First-principles data

| compound | case | functional | remark | Zr 3d5/2 binding energy (referenced to the vacuum level of the adsorbate-free surface, calibrated to one measured line) [eV] |
|---|---|---|---|---|
| clean (-111) face of ZrO2 in the monoclinic phase | surface Zr atom (bonded to 6 O and H; 0.9 Å below the adsorbate-free surface's top heavy atom) beside intact adsorbed SiH2(NEt2)2, coverage 0.75 per nm² | HSE06 ΔSCF on r²SCAN+rVV10 geometries | its lab check passed, but had no case like this; its calibration, in a metal, may not carry over; less sure for a transition metal in a compound | 186.44 |